Crystal  Case  Method  new Si-C bond length in the product [angstrom]  new Cl-Si bond length in the product [angstrom]
otherwise H-covered 4H-SiC(000-1) with bilayer steps  reaction SiH2Cl2(g) → SiH2Cl* + Cl* (dissociative adsorption; SiH2Cl goes to the C atom and Cl to the Si atom) at an atom of a step's edge and a top atom bonded to it (bare Si and bare C), 2.62 nm² cell  r²SCAN+rVV10  1.85  2.11